Simulation summary

Within r²SCAN+U, NaFe4B2N2F10 (P21) is found to have a formation energy of -2.3 eV per atom.
Ti4C3 (R-3m) was studied in GGA-PBEsol, where its formation energy equals -0.8 eV per atom.
RaSr2PbTe4 (Cmmm) was studied in r²SCAN+rVV10, where its formation energy equals -1.6 eV per atom.
Within r²SCAN, Tl2Pd2O5 (P4_2/mmc) is found to have a formation energy of -0.6 eV per atom.
Within r²SCAN, CuNiSe2 (P-3m1) is found to have a formation energy of -0.2 eV per atom.
Within r²SCAN, Ba4Pb2Mg11F34 (P-1) is found to have a formation energy of -3.8 eV per atom.
Within r²SCAN, NaPrP2S6 (P2_1/c) is found to have a formation energy of -1.1 eV per atom.
BaSrHgSn (P4/nmm) was studied in r²SCANh, where its formation energy equals -0.8 eV per atom.
Within r²SCANh, Zn10Si9As12P4Te4 (I-4) is found to have a formation energy of -0.3 eV per atom.
Measurements on Pb2O3 (P21/c) find a formation enthalpy of -491.7 kJ/mol (298 K). Pb2O3 (R-3c) was studied in r²SCAN, where its formation energy equals -0.9 eV per atom.
Within GGA-PBEsol, Be6Si5O12 (I-43m) is found to have a formation energy of -2.6 eV per atom.
Zr4RhN2 (I4/mmm) was studied in r²SCAN, where its formation energy equals -1.3 eV per atom.
CuZnTa2O7 (Pca2_1) was studied in r²SCAN+U, where its formation energy equals -2.5 eV per atom.
Within r²SCAN+U, CuNbO3F (P-1) is found to have a formation energy of -2.4 eV per atom.
Within GGA-PBEsol, Cs2Te3 (Cmc21) is found to have a formation energy of -0.7 eV per atom.
Mn2Al (I4/mmm) was studied in r²SCAN, where its formation energy equals -0.2 eV per atom.